Compound & Case & Functional & Remark & Quadrupole coupling C_Q of ⁷¹Ga [MHz] \\
\hline
amorphous InGaZnO4 (cooled at 270 K/ps) & Ga atom (bonded to 4 O; 3.72 Å from the defect) at an O vacancy holding two H (charge 0; as two H on metals; the missing O was bonded to 1 In, 1 Ga and 2 Zn; nearest metals Ga at 1.9 Å, Zn at 2.1 Å, Zn at 3.1 Å, In at 3.3 Å and In at 3.4 Å) & HSE06 on r²SCAN geometries & such values missed their lab check; a learned potential made the glass; includes a lasting rearrangement of the glass & 23.0 \\